Simulation summary

Task: estimate the HSE06 with spin–orbit coupling result for holes in KAlAs2O7 in P-1, no. 2 (remark: The holes are so heavy that they may hop rather than move in bands, which the calculation assumes).
Answer: Seebeck coefficient at 900 K (doping 1e+18 per cm³) 795 μV/K, Seebeck coefficient at 900 K (doping 1e+19 per cm³) 596 μV/K, Seebeck coefficient at 900 K (doping 1e+20 per cm³) 398 μV/K and Seebeck coefficient at 900 K (doping 1e+21 per cm³) 199 μV/K

Task: estimate the r2SCAN with spin–orbit coupling result for holes in C4H5LiO2 in C2/c, no. 15.
Answer: Seebeck coefficient at 900 K (doping 1e+18 per cm³) 729 μV/K, Seebeck coefficient at 900 K (doping 1e+19 per cm³) 531 μV/K, Seebeck coefficient at 900 K (doping 1e+20 per cm³) 333 μV/K and Seebeck coefficient at 900 K (doping 1e+21 per cm³) 138 μV/K